Q: What does DFT (r2SCAN) give for HfMoP [P-62m]?
A: The first moment of the normalized hafnium partial phonon density of states is 127 cm^-1, the first moment of the normalized molybdenum partial phonon density of states is 215 cm^-1 and the first moment of the normalized phosphorus partial phonon density of states is 336 cm^-1.

Q: What does r2SCAN+rVV10 give for In3ScSe6Y2 [C2/m]?
A: The first moment of the normalized yttrium partial phonon density of states is 142 cm^-1, the first moment of the normalized scandium partial phonon density of states is 188 cm^-1, the first moment of the normalized indium partial phonon density of states is 51 cm^-1 and the first moment of the normalized selenium partial phonon density of states is 125 cm^-1.

Q: What does DFT (r2SCAN) give for CSiTa3 [Cmcm]?
A: The first moment of the normalized tantalum partial phonon density of states is 147 cm^-1, the first moment of the normalized silicon partial phonon density of states is 370 cm^-1 and the first moment of the normalized carbon partial phonon density of states is 613 cm^-1.

Task: estimate the DFT (r2SCAN) result for Ag3P2S8Y [C2/c].
Answer: first moment of the normalized silver partial phonon density of states 70 cm^-1, first moment of the normalized yttrium partial phonon density of states 136 cm^-1, first moment of the normalized phosphorus partial phonon density of states 403 cm^-1 and first moment of the normalized sulfur partial phonon density of states 244 cm^-1

Task: estimate the DFT (r2SCAN) result for BiO4Te [C2].
Answer: first moment of the normalized bismuth partial phonon density of states 100 cm^-1, first moment of the normalized tellurium partial phonon density of states 211 cm^-1 and first moment of the normalized oxygen partial phonon density of states 412 cm^-1

Q: What does DFT (r2SCAN) give for SrZnAsF [P4/nmm]?
A: The first moment of the normalized strontium partial phonon density of states is 126 cm^-1, the first moment of the normalized zinc partial phonon density of states is 130 cm^-1, the first moment of the normalized arsenic partial phonon density of states is 152 cm^-1 and the first moment of the normalized fluorine partial phonon density of states is 252 cm^-1.

Q: What does DFT (r2SCAN) give for B6CdO18Sr6Zr [R-3]?
A: The first moment of the normalized strontium partial phonon density of states is 131 cm^-1, the first moment of the normalized cadmium partial phonon density of states is 123 cm^-1, the first moment of the normalized zirconium partial phonon density of states is 240 cm^-1, the first moment of the normalized boron partial phonon density of states is 892 cm^-1 and the first moment of the normalized oxygen partial phonon density of states is 461 cm^-1.

Q: What does r2SCAN+U give for LaNiO2 [P4/mmm]?
A: The ⟨ω_ph⟩ is 252 cm^-1, the Debye temperature from the mean phonon frequency is 483 K, the largest phonon DOS gap is 0 cm^-1, the ZPE is 46.8 meV/atom and the gravimetric heat capacity at constant volume (298 K) is 0.376 J/(g K).

Task: estimate the DFT (r2SCAN) result for CuF2O3W [P2_1/m].
Answer: first moment of the normalized copper partial phonon density of states 210 cm^-1, first moment of the normalized tungsten partial phonon density of states 209 cm^-1, first moment of the normalized oxygen partial phonon density of states 484 cm^-1 and first moment of the normalized fluorine partial phonon density of states 303 cm^-1

Q: What does DFT (r2SCAN) give for SrGeOS [Pbcm]?
A: The first moment of the normalized strontium partial phonon density of states is 124 cm^-1, the first moment of the normalized germanium partial phonon density of states is 184 cm^-1, the first moment of the normalized oxygen partial phonon density of states is 377 cm^-1 and the first moment of the normalized sulfur partial phonon density of states is 216 cm^-1.

Q: What does DFT (r2SCAN) give for Fe3Ge2 [R-3m]?
A: The first moment of the normalized iron partial phonon density of states is 215 cm^-1 and the first moment of the normalized germanium partial phonon density of states is 171 cm^-1.

Q: What does DFT (r2SCAN) give for AlCoCuSe4 [P4_122]?
A: The first moment of the normalized copper partial phonon density of states is 144 cm^-1, the first moment of the normalized cobalt partial phonon density of states is 207 cm^-1, the first moment of the normalized aluminum partial phonon density of states is 253 cm^-1 and the first moment of the normalized selenium partial phonon density of states is 162 cm^-1.

Task: estimate the r2SCAN+U result for CrO5SrV [C2/c].
Answer: first moment of the normalized strontium partial phonon density of states 136 cm^-1, first moment of the normalized chromium partial phonon density of states 288 cm^-1, first moment of the normalized vanadium partial phonon density of states 421 cm^-1 and first moment of the normalized oxygen partial phonon density of states 436 cm^-1

Q: What does DFT (r2SCAN) give for C2TaZr [R-3m]?
A: The first moment of the normalized zirconium partial phonon density of states is 217 cm^-1, the first moment of the normalized tantalum partial phonon density of states is 141 cm^-1 and the first moment of the normalized carbon partial phonon density of states is 570 cm^-1.

Q: What does DFT (r2SCAN) give for Hf3N4Sc2 [P-3m1]?
A: The first moment of the normalized scandium partial phonon density of states is 283 cm^-1, the first moment of the normalized hafnium partial phonon density of states is 143 cm^-1 and the first moment of the normalized nitrogen partial phonon density of states is 491 cm^-1.

Task: estimate the DFT (r2SCAN) result for B2CoMo2 [Immm].
Answer: first moment of the normalized molybdenum partial phonon density of states 218 cm^-1, first moment of the normalized cobalt partial phonon density of states 246 cm^-1 and first moment of the normalized boron partial phonon density of states 548 cm^-1

Q: What does DFT (r2SCAN) give for MgCr4Se8 [F-43m]?
A: The ⟨ω_ph⟩ is 166 cm^-1, the Debye temperature from the mean phonon frequency is 318 K, the largest phonon DOS gap is 50 cm^-1, the ZPE is 30.8 meV/atom and the gravimetric heat capacity at constant volume (298 K) is 0.353 J/(g K).

Q: What does DFT (r2SCAN) give for KPt2S3 [R-3m]?
A: The first moment of the normalized potassium partial phonon density of states is 92 cm^-1, the first moment of the normalized platinum partial phonon density of states is 129 cm^-1 and the first moment of the normalized sulfur partial phonon density of states is 297 cm^-1.

Q: What does DFT (r2SCAN) give for DyNiBi [F-43m]?
A: The first moment of the normalized dysprosium partial phonon density of states is 112 cm^-1, the first moment of the normalized nickel partial phonon density of states is 153 cm^-1 and the first moment of the normalized bismuth partial phonon density of states is 101 cm^-1.

Q: What does r2SCAN+rVV10 give for Ag2CdSSnTe3 [Cm]?
A: The ⟨ω_ph⟩ is 116 cm^-1, the Debye temperature from the mean phonon frequency is 223 K, the largest phonon DOS gap is 49 cm^-1, the ZPE is 21.6 meV/atom and the gravimetric heat capacity at constant volume (298 K) is 0.223 J/(g K).

Task: estimate the DFT (r2SCAN) result for Ca2GePt2 [C2/c].
Answer: first moment of the normalized calcium partial phonon density of states 168 cm^-1, first moment of the normalized platinum partial phonon density of states 95 cm^-1 and first moment of the normalized germanium partial phonon density of states 155 cm^-1

Q: What does r2SCAN+U give for NiIn2SnO6 [R3]?
A: The first moment of the normalized nickel partial phonon density of states is 210 cm^-1, the first moment of the normalized indium partial phonon density of states is 174 cm^-1, the first moment of the normalized tin partial phonon density of states is 213 cm^-1 and the first moment of the normalized oxygen partial phonon density of states is 443 cm^-1.

Q: What does DFT (r2SCAN) give for Ti2Se [Pnma]?
A: The first moment of the normalized titanium partial phonon density of states is 221 cm^-1 and the first moment of the normalized selenium partial phonon density of states is 190 cm^-1.

Q: What does DFT (r2SCAN) give for CrNa2O4 [Cmcm]?
A: The first moment of the normalized sodium partial phonon density of states is 174 cm^-1, the first moment of the normalized chromium partial phonon density of states is 449 cm^-1 and the first moment of the normalized oxygen partial phonon density of states is 428 cm^-1.

Task: estimate the DFT (r2SCAN) result for Cu2S3Sn [Cmc2_1].
Answer: ⟨ω_ph⟩ 188 cm^-1, Debye temperature from the mean phonon frequency 360 K, largest phonon DOS gap 81 cm^-1, ZPE 34.9 meV/atom and gravimetric heat capacity at constant volume (298 K) 0.402 J/(g K)
When Cu2S3Sn (phase not stated) is measured, the Debye temperature is 214 K.

Task: estimate the r2SCAN+rVV10 result for Sr6Se5S [C2/m].
Answer: first moment of the normalized strontium partial phonon density of states 118 cm^-1, first moment of the normalized selenium partial phonon density of states 125 cm^-1 and first moment of the normalized sulfur partial phonon density of states 189 cm^-1

Task: estimate the DFT (r2SCAN) result for K3BiO3 [I-43m].
Answer: first moment of the normalized potassium partial phonon density of states 133 cm^-1, first moment of the normalized bismuth partial phonon density of states 101 cm^-1 and first moment of the normalized oxygen partial phonon density of states 329 cm^-1

Task: estimate the r2SCAN+rVV10 result for AgInGa4Te8 [C2].
Answer: first moment of the normalized silver partial phonon density of states 85 cm^-1, first moment of the normalized indium partial phonon density of states 115 cm^-1, first moment of the normalized gallium partial phonon density of states 159 cm^-1 and first moment of the normalized tellurium partial phonon density of states 106 cm^-1

Task: estimate the DFT (r2SCAN) result for Hf6N [P-31m].
Answer: first moment of the normalized hafnium partial phonon density of states 119 cm^-1 and first moment of the normalized nitrogen partial phonon density of states 482 cm^-1

Task: estimate the r2SCAN+rVV10 result for In3RbS5 [P2/m].
Answer: first moment of the normalized rubidium partial phonon density of states 63 cm^-1, first moment of the normalized indium partial phonon density of states 120 cm^-1 and first moment of the normalized sulfur partial phonon density of states 229 cm^-1

Q: What does DFT (r2SCAN) give for LiBr·H2O [Cmcm]?
A: The first moment of the normalized lithium partial phonon density of states is 264 cm^-1, the first moment of the normalized oxygen partial phonon density of states is 389 cm^-1, the first moment of the normalized hydrogen partial phonon density of states is 1651 cm^-1 and the first moment of the normalized bromine partial phonon density of states is 85 cm^-1.

Task: estimate the r2SCAN+rVV10 result for MgSe4SnZn [I-4].
Answer: first moment of the normalized magnesium partial phonon density of states 245 cm^-1, first moment of the normalized zinc partial phonon density of states 142 cm^-1, first moment of the normalized tin partial phonon density of states 146 cm^-1 and first moment of the normalized selenium partial phonon density of states 142 cm^-1